rev-vdW-DF2 predicts that the reaction Ir(C2H4)2(Cp)* → Ir(C2H4)2* + (Cp)* on Ir(111) precovered with 3.7 NH per nm² (1.61 nm² cell) (remark: this method missed its lab check on clean surfaces' barriers; the layer has a lower arrangement that the search missed; the search may have missed a lower arrangement of the layer; a lower path, on which other bonds change too, may exist; the saddle is mainly another motion than the bond's breaking) has an activation barrier from the adsorbed reactant of 1.68 eV and an energy of the transition state relative to the gas-phase reactant of 0.74 eV.